Hf<sub>2</sub>TiSe<sub>6</sub> (hafnium titanium selenide) (R-3), two-dimensional crystal, 1L nanosheet by optB86b-vdW → electron affinity χ 5.36 eV
LiBiCl4 (C2/m), sheet, 1 layer by HSE06@PBE → IP 8.12 eV
GaMo<sub>4</sub>Se<sub>4</sub>S<sub>4</sub> (Cm), neutral V<sub>Mo</sub> center (next to 3 Mo, 3 S and 3 Se), supercell size: 26 atoms, reference: pure elements by PET-OMat-S (machine-learned potential) → formation energy 2.57 eV
WMoC<sub>2</sub> (tungsten molybdenum carbide) (P-6m2), (11-20)-oriented surface, film 4.3 angstroms in thickness by BLYP → DOS near E<sub>F</sub> (about ±0.2 eV) 0.706 states/eV per atom